When mercury(II) tellurite (P2₁) is calculated with r2SCAN+rVV10, the enthalpy of formation is -0.83 eV per atom. Measurements on HgTeO3 (phase not stated) find a formation enthalpy of -441.62 kJ/mol. We ran r2SCAN on LiNbO3-type ZnTiO3 (R3c) and found that its crystal density is 5.22 g/cm3, its energy relative to competing phases is 35 meV/atom and its cohesive energy per atom is 5.56 eV per atom. In experiments on ZnTiO3 (R-3), the density is 5.12 g/cm³ (298 K). When Pd1 Sn1 Y1 (P6₃mc) is calculated with r2SCAN, the calculated energy band gap is 0.00 eV. When Br4 I2 Se1 Tl2 (I4/m) is calculated with HSE06, the calculated energy band gap is 2.01 eV. We ran r2SCAN on Al2 Au2 Ba1 (I4/mmm) and found that its enthalpy of formation is -0.67 eV per atom. We ran r2SCAN, averaged at 300 K on InSnSeCl (P4/nmm) and found that its direction-averaged hole mass is 0.15 m₀. We ran HSE06 on F12 P2 Se3 Tl2 (P1) and found that its calculated smallest valence-to-conduction band separation at the same k-point is 2.61 eV and its crystal density is 3.91 g/cm3. When ordered PdGe₀.₅Si₀.₅Se (Pc) is calculated with r2SCAN+rVV10, the crystal density is 7.21 g/cm3, the energy relative to competing phases is 68 meV/atom and the cohesive energy per atom is 4.33 eV per atom.